Formula; System; Functional; Remark; Mean energy of the Sc d level in the conduction band (above the valence band edge) [eV]; Bottom of the Sc d level in the conduction band (above the valence band edge) [eV]; Top of the Sc d level in the conduction band (above the valence band edge) [eV]; Filling of the Sc d level in the conduction band [%]; Share on Sc of the Sc d level in the conduction band [%]
InSb (F-43m) with Sc on 3.12% of the In sites (4.5×10²⁰ cm⁻³); periodic array of neutral dopants, at the undoped r2SCAN+rVV10 lattice, no spin-orbit coupling; LAK on r²SCAN geometries; not checked against measurements; 1.53; 1.35; 1.89; 0.0; 49